| formula | symmetry | theory | result |
|---|---|---|---|
| Sn4Co | P4/nbm | PBEsol | V/N 21.6 Å3/atom |
| Bi3SbSe2Te4 | Pm | HSE06+D3 | minimum distance from Se to its nearest neighbors 3.018 angstrom; longest Se–X distance (X = first-shell neighbor) 3.110 angstrom |
| HfSc2CaO6 | P-6m2 | r²SCAN | optical transition energy (median) 7.682 eV |
| AuCoTi6 | I4/mmm | r2SCAN+rVV10 | DOS within ~0.2 eV of EF 1.096 states/eV per atom |